Computed values

Compound	System	Functional	Remark	Change in specific resistance relative to the clean grain boundary [fΩ m²]	Specific resistance (resistance × area) [fΩ m²]	Electron reflection coefficient R (mean) [%]	Specific Landauer conductance (per unit area) [×10¹⁵ S/m²]
Co at the Σ9 (221)[1-10] symmetric tilt grain boundary in fcc Ir	substituting for Ir, 1.13 solute atoms per nm²	PBEsol + Landauer transport	the same calculation in r2SCAN missed its lab check on pure metals' clean boundaries; what a magnetic solute adds depends strongly on the functional; may not be converged	0.034	0.644	56.0	0.8697